Calculated properties

* the reaction RuCp(CO)2* → RuCp(CO)* + CO* on Ru(10-15): harmonic transition-state theory on r2SCAN+rVV10//rev-vdW-DF2 (remark: the same calculation in rev-vdW-DF2 missed its lab check on barriers) base-10 logarithm of the forward reaction rate constant in s⁻¹ at 200 °C 12.1, base-10 logarithm of the forward reaction rate constant in s⁻¹ at 300 °C 12.2, base-10 logarithm of the forward reaction rate constant in s⁻¹ at 400 °C 12.3, common logarithm of the rate constant of the back reaction in s⁻¹ per site, at 300 °C and unit coverages 6.6
* *AlH3Br → *AlH3 + *Br over Mo(110): harmonic transition-state theory on optB88-vdW//rev-vdW-DF2 (remark: the same calculation in rev-vdW-DF2 missed its lab check on barriers; a bond is so stretched that an adsorbate may be little more than its pieces; no saddle, as the path falls straight to the products; further bonds break past the saddle) base-10 logarithm of the forward reaction rate constant in s⁻¹ at 200 °C 11.7, base-10 logarithm of the forward reaction rate constant in s⁻¹ at 300 °C 11.9, base-10 logarithm of the forward reaction rate constant in s⁻¹ at 400 °C 12.1